PdRb2N2O4Cl2 (Cmce), S(O), 1 in 16 by TM (remark: doubtful: it includes the strain energy of another functional's geometry) => substitution energy 1.85 eV